DFT results

| formula | case | theory | remark | isotropic part of the ⁵¹V A tensor [MHz] | axial anisotropy (A∥ − A_iso)/2 of the ⁵¹V hyperfine tensor [MHz] |
|---|---|---|---|---|---|
| 4H-silicon carbide | carbon vacancy neighboring a substitutional vanadium impurity at the silicon site, 4H polytype, charge -2, spin 1/2, on the hexagonal site of C and the quasi-cubic site of Si, about Cs symmetry, nucleus: V with 3 C at 2.12 to 2.26 Å and 3 Si at 2.49 to 2.59 Å, part of the defect and with the most spin | DD-PBE0 on HSE06 geometries | transition-metal guests' couplings missed their lab check; the orbital term is left out, and may be large | -86.3 | -71.2 |